Q: What does mBJ give for Ga2AgNaSe4 (space group I-42m, No. 121)?
A: The calculated direct gap Eg,dir is 1.714 eV.

Q: What does hybrid DFT (HSE06) give for SnCoAg2S4 (space group I-4, No. 82)?
A: The net magnetization is 0.00 μ_B/atom.

Task: estimate the DFT-LDA result for ZnV3 (space group Pm-3m, No. 221) (spins alternating (111) planes).
Answer: average DOS within approximately ±0.4 eV of the Fermi level 1.268 states/eV per atom and maximum spin magnetic moment on a single atom 0.000 μB

Task: estimate the DFT (PBEsol) result for CdLi4N2 (space group C2/m, No. 12) (+1.2% biaxial strain in the (0001) plane) (remark: doubtful).
Answer: electron band mass 0.62 m_0

Task: estimate the DFT-LDA result for LiIrSn2O6 (space group R3).
Answer: average DOS within approximately ±0.2 eV of the Fermi level 0.295 states/eV per atom

Task: estimate the PET-MAD-S 1.6 (machine-learned potential) result for Ag3NO3Se (space group R3c) (+1.5% uniaxial strain along [1-100], other dimensions held).
Answer: E_strain 0.893 meV/atom and tension-positive uniaxial stress 1.221 GPa

Task: estimate the vdW-DF-C09 result for Cu4Ni5Co (space group P4/mmm, No. 123).
Answer: maximum spin magnetic moment on a single atom 1.617 μB

Task: estimate the hybrid DFT (HSE06) result for Mg3Si2GeP6 (space group C2, No. 5).
Answer: electron band mass 0.23 m_0